DFT results

Crystal; Case; Method; Remark; Result
InGaZnO4 (amorphous); "O atom (bonded to 2 In, 1 Ga and 1 Zn; 3.59 Å from the defect) at interstitial H (charge -1; as a hydroxyl; nearest metals Ga at 2.5 Å, Ga at 2.7 Å, In at 2.8 Å, Ga at 3.2 Å and Zn at 3.2 Å)"; DFT-r2SCAN; "such values missed their lab check; a learned potential made the glass; it may ionize in a larger cell; metals trap two of the electrons, and in HSE06 such forms are almost never as stable as charge +1; includes a lasting rearrangement of the glass"; "quadrupole coupling C_Q of ¹⁷O 2.63 MHz; field-gradient asymmetry η 0.83"
amorphous In-Ga-Zn oxide (In:Ga:Zn = 5:1:6); "O atom (bonded to 1 Ga and 2 Zn; to 1 Ga and 3 Zn without the defect; 1.59 Å from the defect) at interstitial H (charge +1; as a hydroxyl; nearest metals Zn at 2.5 Å, In at 2.5 Å, Ga at 2.6 Å, Zn at 2.7 Å and Zn at 3.0 Å)"; HSE06 on r2SCAN geometries; "such values missed their lab check; a learned potential made the glass; includes a lasting rearrangement of the glass"; quadrupole coupling C_Q of ¹⁷O 2.72 MHz